Computed values

Q: What does LAK ΔSCF on r2SCAN geometries give for an O atom (neighbours Ga at 1.86 Å (which has 3 O), Ga at 1.87 Å (4 O), In at 2.33 Å (5 O), In at 2.47 Å (6 O); 2.11 Å from the defect) at an O vacancy holding one H (charge +1; as H on metal; the missing O was bonded to 1 In and 2 Ga; nearest metals Ga at 1.7 Å, Ga at 1.9 Å, In at 2.2 Å, Ga at 3.4 Å and In at 3.4 Å) in amorphous indium gallium zinc oxide with an atomic ratio of In:Ga:Zn = 1:4:1 (remark: not checked against measurements; a learned potential made the glass; without the cell's charged background, about 0.2 eV higher per unit of positive charge)?
A: The O 1s core-level shift (CLS) from the mean O binding energy in the pristine film is 0.70 eV.

Task: estimate the r2SCAN ΔSCF result for an O atom (neighbours Ga at 1.84 Å (which has 4 O), Zn at 1.89 Å (3 O), In at 2.09 Å (4 O); 2.82 Å from the defect) at an O vacancy (charge +2; the missing O was bonded to 1 In, 1 Ga and 1 Zn; nearest metals In at 2.3 Å, Zn at 2.4 Å, Ga at 2.7 Å, Zn at 2.9 Å and Zn at 3.5 Å) in low-density a-InGaZnO₄ model with ρ = 4.75 g·cm⁻³ (remark: not checked against measurements; a learned potential made the glass; includes a lasting rearrangement of the glass; without the cell's charged background, about 0.2 eV higher per unit of positive charge).
Answer: O 1s core-level shift (CLS) from the mean O binding energy in the pristine film 0.98 eV

Q: What does HSE06 ΔSCF on r2SCAN geometries give for Cl on O's site next to a vacancy of O in monoclinic ZrO2 [P21/c] (charge +3, on the O site with 3 Zr at 2.05 to 2.16 Å, atom: O with 4 Zr at 2.03 to 2.33 Å, 3.0 Å from the defect) (remark: such values missed their lab check)?
A: The O 1s binding energy shift with respect to the corresponding site in the pristine bulk is 0.97 eV and the O 1s core-level shift with respect to the site-averaged pristine bulk value is 1.22 eV.

Q: What does HSE06 ΔSCF give for an O atom (bonded to 1 H at 0.97 Å and 2 Hf at 2.18 to 2.25 Å; bonded to the added H; 1.2 Å into the amorphous HfO2 from the interface) at an O vacancy with added H (charge +3; 0.3 Å into the amorphous HfO2 from the interface) in a stack of amorphous HfO2 on amorphous In3GaZn2O8 (remark: atoms' shifts narrowly missed their lab check; one small model of the interface; includes a wider rearrangement of the stack; atoms move off their sites; the passivant doesn't stay bonded at the defect)?
A: The O 1s CLS vs. the same atom with the defect absent is 2.63 eV.

Q: What does PBEsol ΔSCF on HSE06 geometries give for an O atom (bonded to 2 Al at 1.73 to 2.11 Å and 1 Hf at 2.00 Å; 3.4 Å from the defect's centre; 0.5 Å into the amorphous Al2O3 from the interface) at interstitial H (charge +1; 1.9 Å into the amorphous Al2O3 from the interface) in a stack of amorphous HfO₂/amorphous Al₂O₃ heterostructure (remark: atoms' shifts narrowly missed their lab check; one small model of the interface)?
A: The O 1s CLS vs. the same atom with the defect absent is 0.16 eV, the O 1s core-level shift in the initial-state approximation, with respect to the same atom in the absence of the defect is 0.17 eV and the final-state term of ΔEB(O 1s) relative to the same atom in the defect-free model is -0.01 eV.

Q: What does r2SCAN ΔSCF on HSE06 geometries give for an O atom (bonded to 2 Ga at 1.88 to 1.89 Å and 1 In at 2.07 Å; 1.1 Å into the amorphous InGa3Zn2O8 from the interface) in a stack of amorphous Al₂O₃/amorphous InGa₃Zn₂O₈ heterostructure (remark: atoms' shifts narrowly missed their lab check; one small model of the interface)?
A: The O 1s chemical shift from the average binding energy in the bulk-like region of the amorphous InGa₃Zn₂O₈ is -0.06 eV.

Q: What does PBEsol ΔSCF on r2SCAN+rVV10 geometries give for an O atom (bonded to C; O-C 1.18 Å) of intact adsorbed Co(CO)3(NO) on p(2×2) asymmetric-dimer reconstruction of clean Si(100) (θ = 0.85 nm⁻²) (remark: not checked against measurements; less sure, as electrons probably drifted into a level that the hole pulls down)?
A: The ΔBE(O 1s) vs. O bonded to C in Co(CO)₃(NO)(g) is -3.38 eV.

Q: What does HSE06 ΔSCF give for an O atom (bonded to 1 Si at 1.63 Å and 2 Al at 1.87 to 1.88 Å; 2.5 Å from the defect's centre; 1.1 Å into the amorphous Al2O3 from the interface) at an O vacancy with added F (charge +1; 0.3 Å into the amorphous Al2O3 from the interface) in a stack of amorphous Al₂O₃/amorphous SiO₂ heterostructure (remark: atoms' shifts narrowly missed their lab check; one small model of the interface; includes a wider rearrangement of the stack)?
A: The O 1s CLS vs. the same atom with the defect absent is 1.45 eV.